Calculated properties

formula, symmetry, system, method, result
Sc5CCl8, #12, "I_Cl (site 2 of 4), on 1 of 16 sublattice sites", r²SCAN+SOC, density of states within about 0.4 eV of the Fermi level 0.344 states/eV per atom
CrIr5, #65, -, DFT (PBEsol), bulk modulus 362 GPa
In2AsSb, #122, -, OFR2, theoretical gap between filled and empty levels 0.063 eV
Mn2Pd12BiSb, #139, -, DFT (PBEsol), energy of formation -0.26 eV per atom